{"formula": "BaPdO₃ (barium palladium oxide)", "sg": "C2/m, monoclinic", "xc": "vdW-DF", "remark": "doubtful", "effective mass of electrons [m_e]": 1.25}
{"formula": "Na₃NbS₂Se₂", "sg": "Fmm2, orthorhombic", "xc": "PET-OMAD-S (machine-learned potential)", "remark": "without LO-TO splitting", "highest optical phonon frequency at Γ [cm-1]": 427}
{"formula": "K₂GaScO₄ (potassium gallium scandium oxide)", "sg": "P2/m, monoclinic", "xc": "r²SCAN", "lowest zone-centre optic mode frequency (negative when imaginary) [cm-1]": 119.9}
{"formula": "BaLuO2Cl", "sg": "P4mm", "xc": "GGA-PBEsol", "V/N [Å3/atom]": 21.7}